| crystal | symmetry | theory | energy of mixing from Cs2YbCl4 and Cs2YbBr4 in the I4/mmm structure [meV/atom] |
|---|---|---|---|
| Cs2YbBr3Cl | Immm | HSE06 | -10.63 |